Computed values

Crystal; Space group; System; Functional; Remark; Substitution energy [eV]
trigonal InGa3TeSe3; P3m1; phosphorus replacing selenium (PSe) (site 2 of 3), on 1 of 12 sublattice sites; DFT-LDA; doubtful: it includes the strain energy of another functional's geometry; 1.57